Calculated properties

crystal, space group, system, method, remark, result
bare Mo(110), -, "reaction HfCl4 → HfCl3* + Cl* at a full inhibitor layer of aniline (bound by aniline → C6H6N* + ½ H2; 2.6 per nm²), 1.54 nm² cell", r²SCAN+rVV10, "not checked against measurements; the inhibitors move aside, over an unknown barrier", ΔE_rxn (separated reactants → adsorbed products) -0.49 eV
wurtzite Al0.67Sc0.33N co-doped with Hf on 4.17% of cation sites and C on 4.17% of anion sites, -, "relaxed lattice parameters and positions (zero stress), one Al30Sc16Hf2C2N46 SQS, no configurational averaging", LDA, -, "ε⊥^S (static, E ⊥ c) 10.29; κ33 (static, fixed strain) 16.18"
gas-phase dissociation SH(NMe2) → S(NMe2) + H, -, -, ωB97M-V//ωB97X-D3(BJ), not checked against measurements, D_0 2.92 eV
amorphous-phase InGaZnO4, -, "O atom (of a hydroxyl; neighbours Ga at 1.95 Å (which has 5 O), Zn at 2.03 Å (5 O), In at 2.26 Å (5 O); H at 1.009 Å; 1.01 Å from the defect) at an O vacancy holding two H (charge +2; as one H on metal and a hydroxyl; the missing O was bonded to 2 In, 1 Ga and 1 Zn; nearest metals Ga at 2.0 Å, In at 2.2 Å, Zn at 2.5 Å, In at 2.5 Å and Zn at 3.2 Å)", LAK ΔSCF on r²SCAN geometries, "a learned potential made the glass; without the cell's charged background, about 0.2 eV higher per unit of positive charge", O 1s XPS binding energy shift vs. the mean over O atoms in the defect-free film 1.46 eV
otherwise clean Si(001)-2×1 with one As atom occupying the closest equivalent top site that is not bonded to the site, -, "reaction Cl* + H* → HCl(g) (recombinative desorption) at neighbouring atoms of two dimers in one row (Si-Cl and Si-H), 2.36 nm² surface cell", RPBE//r²SCAN+rVV10, not checked against measurements, reaction energy with products at infinite separation 2.12 eV
bixbyite In2O3, "Ia-3, #206", "Pb dopant on an In site, most stable geometry for each charge state", HSE06, not checked against measurements, "ΔE^f (q = +1, EF = Ev, hydrostatic, ΔV/V0 = -1.5%) 45 meV; ΔE^f (q = +1, EF = Ev, hydrostatic, ΔV/V0 = +1.5%) -43 meV; formation energy shift for q = +1 at EF = EV under -2% in-plane biaxial strain on (001), energetically preferred orientation 95 meV; formation energy shift for q = +1 at EF = EV under +2% in-plane biaxial strain on (001), energetically preferred orientation -30 meV; formation energy at -1% strain under [110] uniaxial stress relative to the unstrained crystal, charge state +1, energetically most favourable orientation, Fermi level at the valence band maximum 10 meV; formation energy at +1% strain under [110] uniaxial stress relative to the unstrained crystal, charge state +1, energetically most favourable orientation, Fermi level at the valence band maximum -13 meV"
BN, "F-43m, #216", "interstitial H atom, 1 × 10²⁰ cm⁻³ neutral defects, each with 1 unpaired spin", PBEsol (partly with r²SCAN force constants) + T-matrix and Boltzmann transport, "the same calculation in r2SCAN missed its lab check; leaves out scattering by the defect's spin or reorientation; from a small supercell, whose images affect the defect strongly", lattice thermal conductivity κL at 200 K 1140 W m-1 K-1; lattice thermal conductivity κL at 400 K 428 W m-1 K-1; lattice thermal conductivity κL at 600 K 320 W m-1 K-1
"germanium-doped Hf0.5Zr0.5O2, antipolar orthorhombic phase (Pbca), dopant concentration 6.25% of cation sites", -, "epitaxially strained to the (111) plane of the polar phase at 0% biaxial strain, in its own lowest-energy orientation, single Hf15Zr15Ge2O64 SQS", r²SCAN+rVV10, -, "Q_Bader(Ge), mean 2.49 e; Q_Bader(Hf), mean 2.73 e; Q_Bader(Zr), mean 2.69 e; Q_Bader(O), mean -1.35 e"
an O vacancy near the interface of amorphous HfO2 on amorphous In3GaZn2O8, -, "0.1 Å into the amorphous HfO2 from interface 1, total charge +2, reaction: H in the O vacancy + H on a nearby anion → the vacancy + H2", r²SCAN, "one path at one site in one model; the products have a lower arrangement; only H's modes are counted, with one too many at the saddle; not checked against measurements", "zero-point energy of the transition state minus that of the reactant state, with hydrogen -0.101 eV; ZPE correction to the forward barrier (D) -0.071 eV; ZPE correction to the reverse activation energy (H) -0.008 eV; zero-point energy correction to the reverse barrier for deuterium -0.006 eV; reaction-energy shift from zero-point motion for ¹H -0.093 eV; ΔZPE of reaction for D -0.066 eV"
bond scission of adsorbed SiCl2N(CH3)2 that gives N(CH3)2* and SiCl2* on the Si-terminated (10-12) surface of TaSi2, -, -, harmonic transition-state theory on r²SCAN+rVV10//rev-vdW-DF2, "the same calculation in rev-vdW-DF2 missed its lab check on barriers; the barrier may be far too high, as the path may not begin at the reactant's lowest pose", log10(kf/s⁻¹) at 200 °C 3.4; log10(kf/s⁻¹) at 300 °C 5.1; log10(kf/s⁻¹) at 400 °C 6.3; base-10 logarithm of the per-site reverse rate constant in s⁻¹ at 300 °C and unit coverages 7.3
gas-phase dissociation Mo(NtBu)2Br2⁺ → Mo(NtBu)2Br + Br⁺, -, -, ωB97M-V//ωB97X-D3(BJ), not checked against measurements, D(0 K) 6.96 eV
non-crystalline SiO2 with 4.1 surface OH groups per square nanometer, -, "RuO4 adsorbed on a full inhibitor layer of butyl(dimethylamino)dimethylsilane (bound by SiMe2(nBu)(NMe2) + H* → SiC6H15* + C2H7N; 2.1 per nm²), less one molecule per cell,, 1.45 nm² supercell", rev-vdW-DF2//r²SCAN+rVV10, not checked against measurements; one patch of a glass that a learned potential made; the slab has a lower form, molecular adsorption energy (negative if bound) -0.39 eV
bare monoclinic HfO2(001), -, "C atom (in C2H3O; bonded to O and C, and to O of the surface) of reacted acetic acid (split into C2H3O (on Hf and O) and OH (on Hf)), coverage 0.95 per nm²", PBEsol ΔSCF on r²SCAN+rVV10 geometries, "not checked against measurements; the surface is metastable, as it has a lower form; other products may be lower; less sure, as electrons probably drifted into a level that the hole pulls down", C 1s XPS chemical shift referenced to the C atom bonded to C and 2 O in the free AcOH molecule -0.42 eV
single-atom Al adsorbate on free-standing penta-PdSe2 monolayer, -, -, HSE06, "such sites, shapes and spins missed their lab check", "total spin moment, charge state +1 0.0 μB; dNN(Al–Se), q = +1 2.24 Å; atomic charge of Al by Bader partitioning, total charge +1 2.17 e; total spin moment, charge state 0 1 μB; dNN(Al–Se), q = 0 2.27 Å; atomic charge of Al by Bader partitioning, total charge 0 2.18 e"
"EtOH adsorbed on TiN(111), with a full layer of NH in the places of the next N", -, "coverage 1.08 per nm², intact", rev-vdW-DF2, not checked against measurements; an idealized termination, adsorption energy (negative if bound) -0.40 eV
adsorbed Si atom on Ru/Si-terminated RuSi(110) (CsCl type), -, unreconstructed surface, RPBE + transition-state theory with r²SCAN vibrations, the same calculation in r2SCAN missed its lab check on pure metals' adatoms, "log10 of the defect diffusivity along [001] in cm²/s at 300 °C -6.3; log10 [δ_sD_s (cm³/s)] along [001], 100 °C, stoichiometric compound -18.8; log10 [δ_sD_s (cm³/s)] along [001], 300 °C, stoichiometric compound -16.0; log10 [δ_sD_s (cm³/s)] along [001], 400 °C, stoichiometric compound -15.2"